Simulation summary

Calculations on MnFe2Ni [P4/mmm] (-1.6% biaxial strain in the (001) plane) with MACE-MPA-0 (machine-learned potential) yield an energy relative to the unstrained cell of 5.343 meV/atom and a mean in-plane stress, positive in tension of -4.899 GPa.
Calculations on α-AgGaO2 [R-3m] (+0.8% uniaxial strain along [0001]) with CHGNet 0.3.0 (machine-learned potential) yield an energy relative to the unstrained cell of 0.638 meV/atom and a uniaxial stress, positive in tension of 2.012 GPa.
With r2SCAN, we obtain for orthorhombic Ge<sub>3</sub>Sn<sub>2</sub>SeTe<sub>4</sub> [#44] (under biaxial strain of +3% in the (001) plane, other dimensions fixed) an energy relative to the unstrained cell of 15.93 meV/atom and a mean in-plane stress, positive in tension of 2.824 GPa.
With PBEsol, we obtain for In2Al4As5Bi [P3m1] (-0.75% biaxial strain in the (0001) plane) an energy relative to the unstrained cell of 1.206 meV/atom and a mean in-plane stress, positive in tension of -0.992 GPa.
With PET-OMAD-S (machine-learned potential), we obtain for orthorhombic Ba<sub>2</sub>WO<sub>5</sub> [#62] (biaxial ε<sub>∥</sub> = +1%, (001) plane) an energy relative to the unstrained cell of 1.297 meV/atom and a mean in-plane stress, positive in tension of 1.358 GPa.
Calculations on rhombohedral Ni<sub>3</sub>InSnS<sub>2</sub> [#166] (biaxial ε<sub>∥</sub> = -0.75%, (0001) plane) with PET-MAD-S 1.6 (machine-learned potential) yield an energy relative to the unstrained cell of 0.809 meV/atom and a mean in-plane stress, positive in tension of -1.089 GPa.
Calculations on monoclinic ordered Si<sub>2.5</sub>Sn<sub>1.5</sub>C [#8] (+1% axial strain in the [010] direction) with r2SCAN (remark: doubtful: the k-mesh, or the interpolation on it, may be too coarse) yield an energy relative to the unstrained cell of 0.478 meV/atom and a uniaxial stress, positive in tension of -0.220 GPa.
With PET-OMat-S (machine-learned potential), we obtain for 2H delafossite copper aluminum oxide (+0.8% axial strain in the [11-20] direction) an energy relative to the unstrained cell of 0.494 meV/atom and a uniaxial stress, positive in tension of 1.939 GPa.
With PBEsol, we obtain for trigonal Hg<sub>3</sub>SSe<sub>2</sub> [#156] (under uniaxial strain of +2% in the [0001] direction, other dimensions fixed) an energy relative to the unstrained cell of 2.864 meV/atom and a uniaxial stress, positive in tension of 1.679 GPa.
Calculations on rhombohedral In<sub>3</sub>GaTeSe<sub>3</sub> [#160] (-0.8% axial strain in the [11-20] direction) with rev-vdW-DF2 yield an energy relative to the unstrained cell of 0.336 meV/atom and a uniaxial stress, positive in tension of -0.427 GPa.
With r2SCAN, we obtain for rhombohedral HfTiNi<sub>2</sub>Si<sub>2</sub> [#160] (under biaxial strain of -1.5% in the (0001) plane, other dimensions fixed) (remark: doubtful: two programs disagree under PBEsol) an energy relative to the unstrained cell of 9.262 meV/atom.
Calculations on rhombohedral Zr<sub>2</sub>Mo<sub>2</sub>CrC<sub>5</sub> [#160] (+1% axial strain in the [0001] direction) with SevenNet-l3i5 (machine-learned potential) yield an energy relative to the unstrained cell of 0.934 meV/atom and a uniaxial stress, positive in tension of 2.719 GPa.